Computed values

Formula & Case & Theory & Remark & E$_{a}$ of the reverse step, with the products adsorbed apart as the reference [eV] & Transition-state energy relative to that on the clean surface, both referenced to the gas phase [eV] \\
\hline
elementary step HCOOH* → CHOH* + O* on Cl-covered Mo(110) with 5.3 preadsorbed Cl atoms per nm² & slab cell with a surface area of 1.12 nm² & optB88-vdW//rev-vdW-DF2 & the same calculation in rev-vdW-DF2 missed its lab check on clean surfaces' barriers; the barrier may be too high, as the path starts above the reactants' lowest state; the layer rearranges into a higher form than its reference, and a lower one may exist & 1.27 & 0.62 \\